First-principles data

We ran r2SCAN molecular dynamics on the recoil ejection of GeH from the surface of Si0.5Ge0.5(100)-(2×1), with one H on each dimer atom (kick along the outward normal to the group GeH as a whole, which has 3 Ge-Si bonds to the surface and whose Ge lies 1.49 Å below the highest atom, 1.22 nm² cell at 0 K, one trajectory after a recoil of 9.832 eV) and found that its kinetic energy of the GeH along the normal (at 113.13 fs) is 1.30 eV, its kinetic energy of the GeH along the normal (at 141.83 fs) is 0.97 eV and its kinetic energy of the GeH along the normal (at 176.63 fs) is 0.65 eV.